potassium selenate in I4/mmm | RPA@r²SCAN | formation enthalpy: -1.13 eV atom⁻¹ [experiment: K2SeO4 (Pnma): formation enthalpy = -1110 kJ/mol (298 K)]
TlBiSTe in R3m | vdW-DF3-opt2 (remark: doubtful: it includes the strain energy of another functional's geometry) | formation enthalpy: -0.40 eV atom⁻¹